First-principles data

With PBEsol, we obtain for the band of the rock of CH3 bonded to C (mixed with the rock of CH3 bonded to N; the higher in wavenumber of 2 such; one mode per cell) at the reacting site before the step O-H* + (O)2Hf(NEtMe)2* → (O)3Hf(NEtMe)* + HNEtMe (earlier: Hf(NEtMe)4 binds at O-H and loses NEtMe as HNEtMe, then the grafted group loses NEtMe as HNEtMe to another O-H) on amorphous SiO2 with a surface OH density of 4.1 nm⁻² (1.5 nm² cell) (remark: not checked against measurements; one small patch, and a learned potential made the glass) an infrared band strength per cell for out-of-plane polarisation of 0.5 km/mol.